DFT results

Ba3Lu2O6 in I4/mmm by DFT (PBEsol) => harmonic average of the effective mass of holes over crystal directions 1.700 m_e, GH 41.07 GPa, Hill Young's modulus EH 108.0 GPa, c11 145.5 GPa, c12 96.38 GPa
monoclinic Al2B5N7 in No. 5 by DFT (PBEsol) => E_form -1.14 eV/atom